{"formula": "TiPt₃Si₆", "sg": "P3m1", "case": "neutral native platinum interstitial (Ptᵢ), supercell size: 30 atoms", "xc": "MS1", "mean density of states in a window of roughly ±0.4 eV centred on EF [states/eV per atom]": 0.327}
{"formula": "Mg₅Sc₃", "sg": "I4/mmm", "case": "neutral magnesium on the scandium site (MgSc) (8-fold site), supercell size: 32 atoms", "xc": "OFR2", "mean density of states in a window of roughly ±0.4 eV centred on EF [states/eV per atom]": 0.865}
{"formula": "FeNiB", "sg": "Pnma", "case": "oxygen-for-boron substitution (OB), site fraction 1/8", "xc": "r2SCAN+rVV10", "mean density of states in a window of roughly ±0.4 eV centred on EF [states/eV per atom]": 0.478, "near-EF spin polarization [%]": -37.62, "total spin moment per cell [Bohr magnetons]": 23.78, "maximum spin magnetic moment on a single atom [Bohr magnetons]": 2.841}
{"formula": "ScHfP₂", "sg": "I4₁/amd", "xc": "MS-PBEl", "mean density of states in a window of roughly ±0.4 eV centred on EF [states/eV per atom]": 0.306}
{"formula": "Ta₈Pt", "sg": "Fmmm", "xc": "SG4", "mean density of states in a window of roughly ±0.4 eV centred on EF [states/eV per atom]": 0.897}
{"formula": "Ca₂Ag₅Zn₂", "sg": "P4/mmm", "case": "neutral silver vacancy (VAg) (next to 2 Zn), supercell size: 36 atoms", "xc": "N12", "mean density of states in a window of roughly ±0.4 eV centred on EF [states/eV per atom]": 0.406}
{"formula": "Y6Zn5Sn", "sg": "C2/m", "case": "Ni substituting for Zn (site 2 of 3), 1 in 10", "xc": "r2SCAN+rVV10", "mean density of states in a window of roughly ±0.4 eV centred on EF [states/eV per atom]": 0.643}
{"formula": "Nb2Mn3Pt", "sg": "R-3m", "case": "Zn substituting for Pt, 1 in 4", "xc": "r2SCAN+SOC", "mean density of states in a window of roughly ±0.4 eV centred on EF [states/eV per atom]": 1.019}
{"formula": "Ca₄PdAg", "sg": "P4/mcc", "case": "platinum-for-palladium substitution (PtPd), site fraction 1/4", "xc": "HSEsol", "mean density of states in a window of roughly ±0.4 eV centred on EF [states/eV per atom]": 0.552}
{"formula": "Nb₅Pt₃O", "sg": "P6₃/mcm", "case": "neutral oxygen vacancy (VO), supercell size: 36 atoms", "xc": "BLYP", "mean density of states in a window of roughly ±0.4 eV centred on EF [states/eV per atom]": 0.762}
{"formula": "marcasite-type RuN₂", "case": "fluorine-for-nitrogen substitution (FN), site fraction 1/16", "xc": "GGA-PBEsol", "mean density of states in a window of roughly ±0.4 eV centred on EF [states/eV per atom]": 0.393}
{"formula": "L12 CrPt₃", "sg": "Pm3̄m", "case": "rhenium-for-chromium substitution (ReCr), site fraction 1/8", "xc": "r2SCAN+rVV10", "mean density of states in a window of roughly ±0.4 eV centred on EF [states/eV per atom]": 0.986, "near-EF spin polarization [%]": 49.52, "total spin moment per cell [Bohr magnetons]": 22.78, "maximum spin magnetic moment on a single atom [Bohr magnetons]": 3.293}
{"formula": "NbMo₃", "sg": "P4/mmm", "case": "neutral niobium vacancy (VNb), supercell size: 32 atoms", "xc": "GGA-PBEsol", "mean density of states in a window of roughly ±0.4 eV centred on EF [states/eV per atom]": 0.689}
{"formula": "hollandite KCr₄O₈", "xc": "LDA+U", "mean density of states in a window of roughly ±0.4 eV centred on EF [states/eV per atom]": 0.268, "near-EF spin polarization [%]": 100, "maximum spin magnetic moment on a single atom [Bohr magnetons]": 2.451}
{"formula": "Ba₃Pt₇Pd₂", "sg": "C2/m", "case": "neutral native barium interstitial (Baᵢ), supercell size: 36 atoms", "xc": "r2SCAN meta-GGA", "mean density of states in a window of roughly ±0.4 eV centred on EF [states/eV per atom]": 0.469}
{"formula": "Sr₂RhPtN", "sg": "P4/mmm", "case": "carbon-for-nitrogen substitution (CN), site fraction 1/6", "xc": "HISS", "mean density of states in a window of roughly ±0.4 eV centred on EF [states/eV per atom]": 0.233}
{"formula": "TiAg₂Al", "sg": "Fm3̄m", "xc": "HSE06 hybrid DFT", "mean density of states in a window of roughly ±0.4 eV centred on EF [states/eV per atom]": 0.409}
{"formula": "La₆CO₅", "sg": "C2/m", "case": "neutral hydrogen interstitial (Hᵢ), supercell size: 36 atoms", "xc": "TM", "mean density of states in a window of roughly ±0.4 eV centred on EF [states/eV per atom]": 0.349}
{"formula": "ZnC", "sg": "P6₃/mmc", "xc": "r2SCAN meta-GGA", "mean density of states in a window of roughly ±0.4 eV centred on EF [states/eV per atom]": 0.136}
{"formula": "Mg₂TiSn", "sg": "P4/mmm", "case": "neutral tin vacancy (VSn), supercell size: 32 atoms", "xc": "r2SCAN+SOC", "mean density of states in a window of roughly ±0.4 eV centred on EF [states/eV per atom]": 0.615}
{"formula": "La₄Pd₃Rh", "sg": "Cm", "xc": "r2SCAN meta-GGA", "mean density of states in a window of roughly ±0.4 eV centred on EF [states/eV per atom]": 0.662, "arithmetic mean of the Voigt and Reuss shear moduli [GPa]": 18.67, "E_VRH [GPa]": 51.60, "energy relative to the composition-weighted average of LaRh and LaPd in their Cmcm forms [meV/atom]": -11.93, "νH": 0.382, "polycrystalline P-wave velocity [km/s]": 3.468}
{"formula": "BaAu₃Si", "sg": "I4mm", "case": "neutral gold vacancy (VAu) (9-fold site), supercell size: 25 atoms", "xc": "vdW-DF-C09", "mean density of states in a window of roughly ±0.4 eV centred on EF [states/eV per atom]": 0.381}
{"formula": "BaAuGe", "sg": "P6₃/mmc", "case": "rubidium-for-barium substitution (RbBa), 12.5% Rb-doped", "xc": "HSE06 hybrid DFT", "mean density of states in a window of roughly ±0.4 eV centred on EF [states/eV per atom]": 0.558}
{"formula": "Au₅Ag₄In₃", "sg": "Cm", "case": "neutral indium vacancy (VIn) (next to 3 Ag, 5 Au and 4 In), supercell size: 36 atoms", "xc": "HSEsol", "mean density of states in a window of roughly ±0.4 eV centred on EF [states/eV per atom]": 0.235}